Calculated properties

When tetrakis(dimethylamido)hafnium adsorbed on a full inhibitor layer of butylphosphonic acid (bound by BuPO3H2 + OH* → PC4H10O3* + H2O; 3.4 per nm²), less one molecule per cell, on amorphous SiO2 with 4.1 OH per nm² (1.45 nm² cell, gas at 10 Pa) is calculated with transition-state theory on ωB97M-V//r²SCAN+rVV10 (remark: not checked against measurements; one patch of a glass that a learned potential made; the slab has a lower form; with estimated vibrations), the log10(equilibrium coverage) of the molecularly adsorbed species at 250 °C, as a fraction of sites and with reactions neglected is -4.5.

When tantalum on the zinc site in ZnInGaO₄ (indium gallium zinc oxide) (space group R3m) (ordered model, charge +3, no free-carrier scattering, averaged over directions) is calculated with PBEsol (partly with r²SCAN force constants) + T-matrix and Boltzmann transport (remark: the same calculation in r2SCAN missed its lab check on dopants that give free carriers; the defect's scattering is probably a little low; the real, disordered material conducts heat much less well), the defect concentration for a 10% reduction in lattice thermal conductivity at room temperature is 1.6e+19 cm⁻³ and the defect concentration for a 50% reduction in lattice thermal conductivity at room temperature is 3.2e+20 cm⁻³.

When NH₃ adsorbed on the Ru(0001) surface with 1.9 preadsorbed Cp ligands per nm² (1.59 nm² cell) is calculated with RPBE//rev-vdW-DF2 (remark: the same calculation in rev-vdW-DF2 missed its lab check on clean surfaces; the clean surface's cell may differ in width), the adsorption energy relative to that on the clean surface (positive = destabilized) is 0.44 eV.

When the band of the rock of SiH3 bonded to Si (4 modes per cell) at the reacting site after the step Si2H6(g) → SiH3* + SiH3* (at an adatom and the nearest rest atom (bare Si and bare Si)) on clean Si(111)-2×2 with adatoms (1.5 nm² cell) is calculated with r²SCAN+rVV10 (remark: the product may have lower forms), the ν̃_harm of the band's lowest-wavenumber component is 496 cm^-1 and the harmonic vibrational frequency of the band's highest mode is 522 cm^-1.

We ran HSE06 on B on O's site in HfO2 (space group Pca21) (on the 4a site with 3 Hf + 1 O neighbours at a mean 2.21 Å) and found that its d_min(B–Hf), q = -3 is 2.11 Å and its B dopant offset from the lattice site at q = -3 is 0.39 Å.

We ran harmonic transition-state theory on optB88-vdW//rev-vdW-DF2 on BH₃* → BH₂* + H* on Mo(110) already carrying 1.7 × 10¹⁴ (CH₃)₃CN/cm² (1.75 nm² cell) (remark: the same calculation in rev-vdW-DF2 missed its lab check on clean surfaces' barriers) and found that its log₁₀ of the forward rate constant kf (s⁻¹) at 200 °C is 10.5, its log₁₀ of the forward rate constant kf (s⁻¹) at 300 °C is 11.1, its log₁₀ of the forward rate constant kf (s⁻¹) at 400 °C is 11.5 and its base-10 logarithm of the per-site reverse rate constant in s⁻¹ at 300 °C and unit coverages is 7.6.